Simulation summary

Crystal, Symmetry, Case, Theory, Remark, Result
Si2N2O, Cmc21, "O on N's site next to interstitial H, charge +1, spin 1/2, about C1 symmetry", HSE, this charge is never the stable one, net spin on all the H atoms 0.85 electrons; net spin on all the N atoms 0.09 electrons; net spin on all the O atoms 0.06 electrons; net spin on all the Si atoms 0.00 electrons
α-quartz SiO2, P3221, "vacancy of Si next to interstitial H, charge 0, spin 1/2, about C1 symmetry", PBEsol on HSE06 geometries, -, net spin on all the H atoms 0.00 electrons; net spin on all the O atoms 0.99 electrons; net spin on all the Si atoms 0.01 electrons
diamond cubic Si, Fd-3m, "Sn on Si's site next to interstitial H, charge 0, spin 1/2, about C3v symmetry", r2SCAN on HSE06 geometries, this charge is never the stable one; sensitive to the k-mesh, net spin on all the H atoms 0.07 electrons; net spin on all the Si atoms 0.68 electrons; net spin on all the Sn atoms 0.25 electrons
hafnon (hafnium silicate), -, "hydrogen–nitrogen defect pair (H_i–N_O), charge state -1, total spin 1/2, approximate point group C1", DD-PBE0 on HSE06 geometries, this charge is never the stable one, net spin on all the H atoms 0.01 electrons; net spin on all the Hf atoms 0.69 electrons; net spin on all the N atoms 0.00 electrons; net spin on all the O atoms 0.26 electrons; net spin on all the Si atoms 0.04 electrons
hexagonal lanthanum oxide, P-3m1, "hydrogen–vacancy defect pair (H_i–Vac_O), q = -2, S = 3/2, O site with 4 La neighbors at an average distance of 2.39 Å, approximately C_3v symmetry", PBEsol on HSE06 geometries, the ground state is unsure, net spin on all the H atoms 0.29 electrons; net spin on all the La atoms 1.78 electrons; net spin on all the O atoms 0.93 electrons
β-silicon nitride, P6_3/m, "hydrogen–vacancy defect pair (H_i–Vac_N), -3 charge state, spin-1/2, at the N site with 3 Si neighbors at an average distance of 1.74 Å, near-Cs symmetry", HSE, -, net spin on all the H atoms 0.01 electrons; net spin on all the N atoms 0.30 electrons; net spin on all the Si atoms 0.68 electrons
o-hafnium oxide, Pca2_1, "hydrogen–hydrogen defect pair (H_i–H_i), charge state +1, total spin 1/2, approximate point group C1", DD-PBE0 on HSE06 geometries, this charge is never the stable one; the electron may be partly the host's own, net spin on all the H atoms 0.28 electrons; net spin on all the Hf atoms 0.40 electrons; net spin on all the O atoms 0.33 electrons